DFT results

Q³ α-cristobalite SiO2(101) surface (4.9 SiOH nm⁻²), band of the symmetric C-H stretch of CH3 bonded to O (3 modes per cell) at the reacting site after the step Hf-O-H* + Ti(OMe)4 → Hf-O-Ti(OMe)3* + MeOH (earlier: HfCl4 binds at O-H and loses Cl as HCl, then H2O replaces the grafted group's Cl with OH, releasing HCl (three times)), slab model with a cell area of 1.6 nm² by PBEsol (remark: such values missed their lab check in r2SCAN+rVV10; the product may have lower forms) -> harmonic wavenumber (intensity-weighted mean) 2918 cm-1